{"formula": "ordered Hf0.5Zr0.5O2", "sg": "No. 115", "case": "-3% uniaxial strain along [001]", "xc": "PBEsol", "lowest q = 0 optical phonon frequency ν_opt (minus sign if imaginary) [cm-1]": 119.0, "average electronic part of the relative permittivity": 5.439}
{"formula": "ReO3-type tungstia", "case": "-3% uniaxial strain along [110]", "xc": "PBEsol", "lowest q = 0 optical phonon frequency ν_opt (minus sign if imaginary) [cm-1]": -291.9}
{"formula": "GaAl2As3", "sg": "No. 156", "xc": "GFN1-xTB (tight binding)", "lowest q = 0 optical phonon frequency ν_opt (minus sign if imaginary) [cm-1]": 43.25}
{"formula": "MgCdZn2Te4", "sg": "P3m1", "xc": "SevenNet-l3i5 (machine-learned potential)", "lowest q = 0 optical phonon frequency ν_opt (minus sign if imaginary) [cm-1]": 27.20}
{"formula": "TaAl", "sg": "No. 123", "case": "+2% uniaxial strain along [001]", "xc": "PBEsol", "lowest q = 0 optical phonon frequency ν_opt (minus sign if imaginary) [cm-1]": 207.0}
{"formula": "rock-salt lanthanum monoantimonide", "case": "-2% biaxial strain in the (001) plane", "xc": "vdW-DF2", "lowest q = 0 optical phonon frequency ν_opt (minus sign if imaginary) [cm-1]": 96.49}
{"formula": "niobium monophosphide (NbP)", "sg": "No. 109", "xc": "LAK", "lowest q = 0 optical phonon frequency ν_opt (minus sign if imaginary) [cm-1]": 185.4}
{"formula": "Ta3Si5", "sg": "P4/mmm", "xc": "PET-OMat-S (machine-learned potential)", "lowest q = 0 optical phonon frequency ν_opt (minus sign if imaginary) [cm-1]": -64.41}
{"formula": "ordered InP0.5As0.5", "sg": "No. 115", "case": "at 1 GPa", "xc": "PBEsol", "lowest q = 0 optical phonon frequency ν_opt (minus sign if imaginary) [cm-1]": 53.69}
{"formula": "RuPtAg2Al8", "sg": "C2", "xc": "PET-OMat-S (machine-learned potential)", "lowest q = 0 optical phonon frequency ν_opt (minus sign if imaginary) [cm-1]": 49.47}
{"formula": "Cd4S3Te", "sg": "P3m1", "case": "-2.4% biaxial strain in the (0001) plane", "xc": "r2SCAN", "lowest q = 0 optical phonon frequency ν_opt (minus sign if imaginary) [cm-1]": 22.04}
{"formula": "Li2SrTa2O7", "sg": "I4/mmm", "xc": "LDA", "lowest q = 0 optical phonon frequency ν_opt (minus sign if imaginary) [cm-1]": 71.40}